First-principles data

Formula; Space group; Theory; Result
ScTiPd2; Fm-3m; r²SCAN; "average Bader volume of Sc 10.3 Å³; average Bader volume of Ti 11.2 Å³; average Bader volume of Pd 22.8 Å³"
MgIn; I41/amd; r²SCAN; "average Bader volume of Mg 8.7 Å³; average Bader volume of In 37.3 Å³"
SrRh2Sn2; P4/nmm; r²SCAN; "average Bader volume of Sr 18.8 Å³; average Bader volume of Rh 23.7 Å³; average Bader volume of Sn 22.3 Å³"
Tl4SbBr7; C2/m; r2SCAN+rVV10; "average Bader volume of Tl 33.6 Å³; average Bader volume of Sb 19.5 Å³; average Bader volume of Br 36.4 Å³"